Computed values

MgPb3Se3Te (space group Pmm2, orthorhombic) by N12 → volume 28.2 Å³ per atom
Sc6AsN5 (space group P31m), +1% biaxial strain in the (0001) plane by PBEsol → calculated band gap 1.77 eV